Formula, Symmetry, Case, Method, Remark, Result, observed
Ba2ZnCd3Al2Si2, C2, -, mBEEF, -, average DOS within approximately ±0.4 eV of the Fermi level 0.294 states/eV per atom, -
HfNb2N3, P-6m2, -, HSE06, -, computed energy gap 0.00 eV, -
rhombohedral BiFeO3, -, "-1.5% uniaxial strain along [0001], other dimensions held", TM, doubtful: the cell isn't fully relaxed, net magnetic moment μ 0.00 μB per atom, "BiFeO3 (perovskite): saturation moment per atom 0.01 μB (in a saturating field, 5 K, weak ferromagnetism of canted antiferromagnet, epitaxial film, SQUID magnetometry)"
NaGaO2, I-42d, -1% biaxial strain in the (100) plane, r2SCAN, -, "computed direct gap Eg,dir 3.476 eV", -
In1 Nb1 Ti2, "P4/mmm, No. 123", -, PBEsol, -, stiffness matrix element C13 88.41 GPa; stiffness matrix element C33 167.5 GPa; stiffness matrix element C44 69.77 GPa; isotropically averaged Drude plasma energy 4.457 eV; Drude plasma frequency for light polarized in the basal plane 4.976 eV; c-axis unscreened plasma energy 3.173 eV, -
Pb4 Se5 Sn1, "R-3m, No. 166", -, DD-PBE0, -, computed energy gap 0.31 eV, -
CdZnSn2As4, I-4, at 6 GPa, WC, -, average volume per atom 24.3 Å^3/atom, -
C2 Cs1 S6 Sc1, "R-3, No. 148", on the lattice of CsAlC2S6, r2SCAN, without LO-TO splitting, highest Γ-point phonon frequency 920 cm-1, -
Ag10 Ge1 Si1, "Imm2, No. 44", -, PBEsol, -, avg. distance from Ge to its 12 NNs 2.861 Å, -
As1 Cd4 I2 Sb1, "I-4, No. 82", -, HSE06, -, "computed direct gap Eg,dir 1.441 eV", -
C2 Ga2 Ti3 V1, "P3m1, No. 156", -, PBEsol, -, E_f -0.78 eV per atom, -
Cs1 F5 K2 Rb2, "C2/m, No. 12", -2% uniaxial strain along [001], HSE06+BSE, -, lowest direct exciton binding energy 1.292 eV; lowest bright exciton energy 6.494 eV; real part of the complex refractive index at 589 nm with excitonic effects 1.499, -
Bi1 O6 Pb1 Pt1, "P312, No. 149", -, BLYP, -, average DOS within approximately ±0.2 eV of the Fermi level 0.638 states/eV per atom; VRH shear modulus G 33.07 GPa; Young's modulus E in the Hill approximation 85.30 GPa; stiffness matrix element C11 154.1 GPa; stiffness matrix element C12 79.32 GPa; stiffness matrix element C13 43.57 GPa, -
Mn2WCo3Pt3Ni3, P-1, -, r2SCAN, -, "average DOS within approximately ±0.4 eV of the Fermi level 0.582 states/eV per atom; spin polarization around the Fermi energy -15.73 %; maximum phonon frequency at Γ (simulation cell) 273.3 cm-1; maximum local spin moment 3.861 Bohr magnetons; E_mix (ref. MnCoPtNi and WCoPtNi, both Pmmm) -53.81 meV per atom", -
Sr2CuO2Cl, R-3m, -, optB88-vdW, -, electron effective mass m* 0.63 m₀, -
Heusler HfPd2In, -, -, rVV10, -, K0 142 GPa, -